{"formula": "amorphous InGaZnO4 (quenching rate = 3 K/ps) with one O atom replaced by Cl", "case": "at an O site originally bonded to Ga at 1.84 Å, In at 2.06 Å, In at 2.12 Å", "xc": "HISS", "remark": "a learned potential made the glass; not checked against measurements; one site in one model", "reaction energy of filling the O vacancy (negative if favourable) (from ½Cl2, charge 0 when empty and +1 when filled, Fermi level at the conduction band minimum) [eV]": -1.28, "reaction energy of filling the O vacancy (negative if favourable) (from ½Cl2, charge +2 when empty and +1 when filled, Fermi level at the conduction band minimum) [eV]": -2.25}